LuO2 (No. 12), (0 1 0) surface, thickness t = 3.6 Å
functional: PBEsol
calculated band-gap energy: 2.67 eV

Zn4AsP7 (No. 1)
functional: B1WC
calculated band-gap energy: 2.11 eV

Hf2Nb3C2N3 (No. 12), (1 0 0) surface, thickness t = 18.4 Å
functional: MVS
calculated band-gap energy: 0.00 eV

Au2HgO4 (I41/a)
functional: HSE12
calculated band-gap energy: 2.61 eV